hybrid DFT (HSE06) gives a neutral Te-site vacancy (V_Te) (3-fold site) in LaZrTe3 (space group C2/m, no. 12) (30-atom supercell, elemental reference states) (remark: doubtful: it includes the strain energy of another functional's geometry) a defect formation enthalpy ΔHf of 3.7 eV.
TM gives the (11-20) surface plane of B2PSb (space group R3m, no. 160) (6.9 Å thick) a calculated minimum direct energy gap of 0.694 eV.